With PBE+D3(BJ), we obtain for a 2D sheet of BSb (strained +3.6% along both in-plane axes) a CBM depth below vacuum of 4.26 eV.

Calculations on Cu2InGaO4 in C2/m, #12 (under 7.5 GPa) with r2SCAN yield a unit-cell parameter a of 11.54 Å, a length of lattice vector b of 3.059 Å, a lattice parameter c of 5.364 Å, a crystal density of 6.657 g/cm^3, a ⟨d_NN⟩ of 1.875 Å and a shortest In nearest-neighbour distance of 2.124 Å.

With PBEsol, we obtain for CoZnO2 in P3m1 (+1.2% biaxial strain in the (0001) plane) a (0001) out-of-plane strain of -1.293 %.

With PBEsol, we obtain for VGe2Bi in R3m, #160 a net magnetic moment μ of 0.38 Bohr magnetons per atom.

With MACE-MPA-0 (machine-learned potential), we obtain for RhCo in P3m1, #156 (P3m1-ordered, unlike-pair fraction 38%) a volume of 12.9 Å3/atom.

With PET-OMat-S (machine-learned potential), we obtain for FeNiCdPb in P4mm, #99 a C44 of 10.25 GPa, a ν_H of 0.430, a polycrystalline longitudinal elastic wave velocity v_l of 2.933 km s⁻¹, a shear sound speed (polycrystalline) of 1.029 km s⁻¹ and a Debye temperature derived from elastic moduli of 134.4 K.

Calculations on Sc in Im-3m, #229 with SCAN yield a calculated band-gap energy of 0.00 eV. In the lab, Sc (P63/mmc) shows a band gap of 0 eV (a metal, no gap).

With BLYP, we obtain for CoNi3Al4 in R3, #146 a formation energy per atom of -0.59 eV per atom.